Computed values

NbCu (P63/mmc), (11-20) surface, 6.0 Å film; GGA-PBE; electron work function 3.94 eV
LuAuSn (F-43m), (110) surface, 11.6 Å film; GGA-PBEsol; electron work function 4.15 eV
Ni3In2Bi2 (C2/m), (110) surface, 7.9 Å film; GGA-PBEsol; electron work function 4.23 eV
Th2Al, (101)-oriented film, about 11 Å thick; GGA-PBEsol; electron work function 3.31 eV
TaTe2 (P6_3/mmc, hexagonal), freestanding sheet, 2 layers; GGA-PBE; electron work function 4.97 eV
WGeSi(110) surface (I4mm, tetragonal), 9.2 Å film; vdW-DF; electron work function 4.25 eV
Ti2GaAl(110) surface (Pmmm, orthorhombic), 4.6 Å film; GGA-PBE; electron work function 4.31 eV
PbSi3C3Sn, neutral Si on the C site (SiC) (site 2 of 3) in a sheet, 32-atom cell; GGA-PBE; electron work function 4.12 eV
CoCu4(100) surface (C2/m, monoclinic), 3.7 Å film; GGA-PBEsol; electron work function 4.84 eV
B20 CoGe(001) surface (P2_13, cubic), 7.0 Å film; optB86b-vdW; electron work function 4.68 eV
Fe2As(001) surface (P4/nmm, tetragonal), 5.8 Å film; r²SCAN (remark: doubtful); electron work function 4.30 eV
TiGe2(010) surface (Immm, orthorhombic), 5.3 Å film; GGA-PBEsol; electron work function 4.35 eV
CoB(100) surface (Pnma, orthorhombic), 10.2 Å film; r²SCAN; electron work function 4.28 eV
CoPdSi2(001) surface (P2_1, monoclinic), 13.8 Å film; revPBE; electron work function 4.61 eV
rutile WO2(100) surface, 9.9 Å film; BLYP; electron work function 5.66 eV; vs measured: WO2 (P21/c): work function 4.95 eV
HfZrNbN3(11-20) surface (P3m1, trigonal), 6.3 Å film; r²SCAN; electron work function 2.92 eV
TlGaSeTe (P6_3mc, hexagonal), freestanding sheet, 2 layers; DFT-LDA; electron work function 4.91 eV
MoO3, O-site P (PO) (site 1 of 3) in a sheet, 16.7% P; GGA-PBEsol (remark: doubtful); electron work function 7.23 eV
Fe4S2TeSe, sheet; r²SCAN (remark: doubtful); electron work function 4.93 eV
Y2CO(10-10) surface (R-3m, rhombohedral), 5.0 Å film; r²SCAN; electron work function 3.38 eV
MgPtO2(11-20) surface (R-3m, rhombohedral), 5.9 Å film; WC; electron work function 4.56 eV
HfSeTe (P3m1, trigonal), freestanding sheet, 2 layers; PBE+D3(BJ) (remark: doubtful); electron work function 4.85 eV
Zr2SiGe(100) surface (Pmn2_1, orthorhombic), 5.7 Å film; GGA-PBEsol; electron work function 3.79 eV
Bi2Te3-type In2Te3, freestanding sheet, 1 layer; GGA-PBE; electron work function 5.31 eV